DFT results

[DD-PBE0 on HSE06 geometries] monoclinic HfO2, Ba incorporated on the Hf sublattice complexed with W incorporated on the Hf sublattice (Ba_Hf–W_Hf), charge -1, spin 1/2, about C1 symmetry, nucleus: Hf with 7 O at 2.06 to 2.23 Å, 3.85 Å from the atom with the most spin (remark: hardly checked against measurements for such a metal; the isotropic part lacks core polarization): isotropic ¹⁷⁷Hf hyperfine coupling a = 17.8 MHz, axial ¹⁷⁷Hf hyperfine coupling b (A∥ = a + 2b) = 1.09 MHz